Computed values

With PET-OMat-S (machine-learned potential), we obtain for Li substituting for Nb in cubic perovskite BaNbO3 [Pm-3m] (1 in 8) a substitution energy E_sub of -0.53 eV. With r2SCAN, we obtain for vanadium substituting for U in double perovskite ZnUBa2O6 (site fraction 1/4) a substitution energy E_sub of 5.36 eV. With vdW-DF2, we obtain for I substituting for Te (ITe) in GaSiTe4 [I-4] (site fraction 1/20) (remark: doubtful: it includes the strain energy of another functional's geometry) a substitution energy E_sub of -0.82 eV. Calculations on Mn substituting for Os (MnOs) in alpha-OsP4 (site fraction 1/6) with PBEsol yield a substitution energy E_sub of 0.57 eV. With MS2, we obtain for Ir substituting for Mg (site 1 of 2) in Mg2SiO4 [P-3m1] (1 in 12) (remark: doubtful: it includes the strain energy of another functional's geometry) a substitution energy E_sub of 8.63 eV. With AM05, we obtain for Rb substituting for Ba (RbBa) in MgBaSiS4 [P2_1/m] (site fraction 1/4) (remark: doubtful) a substitution energy E_sub of 2.68 eV. Calculations on Lu substituting for Ti (LuTi) in L12 Pt3Ti [Pm-3m] (site fraction 1/8) with r2SCAN+SOC yield a substitution energy E_sub of -1.09 eV. With PET-OMat-S (machine-learned potential), we obtain for Sn substituting for Al (SnAl) (15-fold site) in Al2Fe3Si3 [P-1] (site fraction 1/8) a substitution energy E_sub of 1.60 eV. With MACE-MPA-0 (machine-learned potential), we obtain for Br substituting for Cl (site 2 of 2) in SrTl2SnCl6 [R3] (1 in 18) a substitution energy E_sub of 0.34 eV. With N12, we obtain for P substituting for Ge (PGe) (site 7 of 9) in ordered Sn0.25Ge0.5625Si0.1875 [P1] (site fraction 1/18) (remark: doubtful) a substitution energy E_sub of 0.15 eV. Calculations on Ni substituting for Al (NiAl) in AlFe3 [Fm-3m] (site fraction 1/8) with TM (remark: doubtful: it includes the strain energy of another functional's geometry) yield a substitution energy E_sub of 0.95 eV. Calculations on Zn substituting for Ga (ZnGa) (site 1 of 2) in ordered Ga0.75Al0.25Sb [P-4m2] (site fraction 1/12) with PET-OMAD-S (machine-learned potential) yield a substitution energy E_sub of 0.40 eV. With r2SCAN+SOC, we obtain for Te substituting for As (TeAs) in Nb5TaAsP5 [P1] (site fraction 1/4) (remark: doubtful: it includes the strain energy of another functional's geometry) a substitution energy E_sub of 1.48 eV. With r2SCAN, we obtain for Cd substituting for Zn (CdZn) in Zn4Ru [I4/m] (site fraction 1/20) a substitution energy E_sub of 0.66 eV. Calculations on Sn substituting for Hf (SnHf) in cotunnite HfO2 (site fraction 1/8) with PET-OMat-S (machine-learned potential) yield a substitution energy E_sub of 6.45 eV. Calculations on Cu substituting for Co (CuCo) in CoCa2C2N2 [C2/c] (site fraction 1/4) with r2SCAN yield a substitution energy E_sub of 1.51 eV. With HSE06, we obtain for Cd substituting for Au (CdAu) (6-fold site) in In2AuNi2 [P3m1] (site fraction 1/6) (remark: doubtful: it includes the strain energy of another functional's geometry) a substitution energy E_sub of -0.30 eV. Calculations on Cd substituting for Mn in Sr3MnN3 [Cmcm] (1 in 4) with PBEsol yield a substitution energy E_sub of 2.34 eV. Calculations on In substituting for Al (InAl) (next to 6 Al and 6 Cu) in Al2Cu2Ni [R3m] (site fraction 1/14) with PBEsol yield a substitution energy E_sub of 1.13 eV. Calculations on Cd substituting for In (CdIn) in a sheet of InGeS3 (site fraction 1/8) with PBEsol yield a substitution energy E_sub of 1.26 eV. With r2SCAN+D3(BJ)+SOC, we obtain for F substituting for S (FS) (site 4 of 4) in 6R-TaS2 (site fraction 1/16) (remark: doubtful: it includes the strain energy of another functional's geometry) a substitution energy E_sub of -1.70 eV. Calculations on S substituting for As (SAs) in In5N2PAs2 [Cm] (site fraction 1/6) with PBEsol yield a substitution energy E_sub of -0.76 eV. Calculations on Zn substituting for Sn (ZnSn) in Sn2Ga3PtCa3 [P31m] (site fraction 1/6) with PBEsol yield a substitution energy E_sub of 0.72 eV. With r2SCAN, we obtain for Ti substituting for Sn (TiSn) (site 1 of 2) in SnS2 [R-3m] (site fraction 1/12) (remark: doubtful: it includes the strain energy of another functional's geometry) a substitution energy E_sub of -2.35 eV.